Calculated properties

cubic titanium monocarbide / DFT-r2SCAN / ⟨γ⟩_Wulff: 1.78 J m-2 / area fraction of the dominant facet family in the Wulff shape: 100 % / equilibrium crystal shape (ECS) flatness: 1 / elongation of the equilibrium crystal habit: 1 / formation energy ΔE_f for a 5 nm crystallite: -0.812 eV/atom [measured: mean surface energy = 1.19 J/m² (polycrystal)]
Ba2CaB6O12 in R-3, (01-15) surface / r2SCAN+rVV10 / VBM depth below vacuum: 5.89 eV
PbTi2O5 in #59 / r2SCAN+U / modulus of elasticity in shear: 37 GPa / Young's modulus of elasticity: 89 GPa
Ga2SnBi2 in #12 / r2SCAN+rVV10 / mean atomic volume: 26.6 Å³ per atom
MnFe6Ge6 in P6/mmm / r2SCAN+DMFT at 600 K with a fixed double counting, paramagnetic / DMFT gap in the paramagnetic phase: 0.0 eV / max. local √⟨m_z²⟩ (DMFT): 3.75 μ_B / largest long-time local moment (z component, paramagnetic DMFT): 3.61 μ_B
spinel CoCr2O4 in Fd-3m / r2SCAN+U / calculated density: 5.18 g/cm³ / E_compound − E_competing phases: -81 meV/atom [measured: density = 5.14 g/cm³ (298 K)]
TlAgO2 in R-3m / DFT-r2SCAN / mean atomic volume: 16.3 Å³ per atom
Cr3Si-type Mo3Pt / revTPSS / magnetic moment per atom: 0.00 μB per atom